| compound | symmetry | theory | result |
|---|---|---|---|
| tetragonal V₂Co₂Au | No. 127 | DFT-r2SCAN | electronic density of states at the Fermi level N(E_F) 0.80 per eV per atom |
| tetragonal WNi₄Pt₄ | No. 139 | DFT-r2SCAN | tungsten 5d density of states at the Fermi energy per eV per tungsten atom 0.63; nickel 3d density of states at the Fermi energy per eV per nickel atom 1.37; platinum 5d density of states at the Fermi energy per eV per platinum atom 0.55 |
| Na3Pa2TaN6 | C2/m | DFT-r2SCAN | number of electrons in occupied 6d states per Pa atom 1.9; mean energy of the filled protactinium 6d states measured from the valence band edge -2.93 eV; number of electrons in occupied 5f states per Pa atom 1.6; mean energy of the filled protactinium 5f states measured from the valence band edge -1.45 eV; number of electrons in occupied 5d states per Ta atom 2.8; mean energy of the filled tantalum 5d states measured from the valence band edge -2.99 eV |
| tetragonal BaMg₆Cd₂ | No. 123 | DFT-r2SCAN | wavelength of the dip in R(λ) 580 nm; reflectivity at the dip 71 % |
| tetragonal K₂ZnSiTe₄ | No. 121 | r2SCAN+rVV10 | enthalpy of formation -0.7 eV/atom |
| tetragonal Zr₂Pt₉Sn | No. 123 | DFT-r2SCAN | enthalpy of formation -0.9 eV/atom |
| orthorhombic Rb₂Pt₃Te₄ | No. 69 | r2SCAN+rVV10 | effective mass of holes in the b direction 0.34 mₑ; c-axis hole effective mass 0.42 mₑ; effective hole mass parallel to a 3.2 mₑ |
| hexagonal HfMoP | No. 189 | DFT-r2SCAN | average volume of hafnium atoms by Bader partitioning 12.9 Å^3; average volume of molybdenum atoms by Bader partitioning 16.5 Å^3; average volume of phosphorus atoms by Bader partitioning 17.4 Å^3 |
| tetragonal Sc₂Ti₂O₅Se₂ | No. 139 | DFT-r2SCAN | EFG V_zz (Sc) 2.60 ×10²¹ V/m²; Sc-site field-gradient asymmetry parameter 0.00; Sc quadrupolar coupling constant C_Q (absolute value) 13.8 MHz; highest pure quadrupole resonance frequency of scandium 2.96 MHz; EFG V_zz (Ti) 3.12 ×10²¹ V/m²; Ti-site field-gradient asymmetry parameter 0.00 |
| hexagonal CrVS₄ | No. 187 | r2SCAN+rVV10 | B_0 45 GPa |
| tetragonal Pd₂Ag | No. 139 | DFT-r2SCAN | closest Ag–Ag contact distance 2.78 Å; closest Pd–Pd contact distance 2.78 Å |
| V3RhIr2 | P4/mmm | DFT-r2SCAN | vanadium 3d density of states at the Fermi energy per eV per vanadium atom 1.19; rhodium 4d density of states at the Fermi energy per eV per rhodium atom 0.37; iridium 5d density of states at the Fermi energy per eV per iridium atom 0.36 |